Simulation summary

As measured, ZnS (phase not stated) has an ionisation energy of 7.6 eV. According to DFT (r2SCAN), a (10-10)-oriented wurtzite zinc(II) sulfide surface (d_slab = 13.1 Å) has an ionization energy of 6.2 eV. According to hybrid DFT (HSE06), a (11-20)-oriented Na6SbBi surface (P-6m2) (d_slab = 5.4 Å) has an ionization energy of 3.1 eV. According to DFT (r2SCAN), a (100)-oriented CoMgO2 surface (Pmn21) (d_slab = 9.8 Å) (remark: not the ground state) has an ionization energy of 4.2 eV. At the HSE06@PBE level, the (010) surface of SnGeO4 (P21/c) (4.7 Å film) shows an ionization energy of 9.5 eV. At the MS2 level, an atomically thin sheet of InSbSe3 (R3m) (layer count 1) (remark: doubtful) shows an ionization energy of 5.4 eV. According to DFT (LDA), a (11-20)-oriented CuPt-ordered GaP0.5As0.5 surface (d_slab = 8.0 Å) has an ionization energy of 5.3 eV. According to DFT (PBEsol), a (010)-oriented ordered Mg0.5Zn0.5O surface (Cm) (d_slab = 4.9 Å) has an ionization energy of 5.6 eV. At the r²SCAN+rVV10 level, an atomically thin sheet of bismuth trisulfide (R-3m) (2-layer) shows an ionization energy of 6.4 eV. According to HSE06@PBE, the (100) surface of rutile-type ZrO2 (P42/mnm) (7.4 Å film) has an ionization energy of 8.7 eV. Experiment gives AlSb (phase not stated) an ionisation energy of 5.22 eV (photothreshold). According to DFT (PBEsol), the (10-10) surface of wurtzite AlSb (P63mc) (15.0 Å film) has an ionization energy of 4.8 eV. According to HSE06@PBE, a (0001)-cut slab of gallia (thickness of about 9 Å, with substitution of the outermost Ga by In) has an ionization energy of 6.7 eV. According to HSE06@PBE, a (100)-oriented Al4N3F3 surface (C2) (d_slab = 16.4 Å) has an ionization energy of 5.7 eV. At the HSE06+D3(BJ) level, As substituting for Ge (site 3 of 3) in a sheet of GeP (1 in 18) shows an ionization energy of 4.4 eV. According to hybrid DFT (HSE06), a (10-10)-oriented wurtzite boron monophosphide surface (P63mc) (d_slab = 5.5 Å) has an ionization energy of 5.9 eV. At the DFT (PBEsol) level, the (010) surface of AlB3N2P2 (Cm) (6.1 Å film) shows an ionization energy of 4.8 eV. At the DFT (PBE) level, the (010) surface of InGaN2 (Pmc21) (17.5 Å film) shows an ionization energy of 4.9 eV.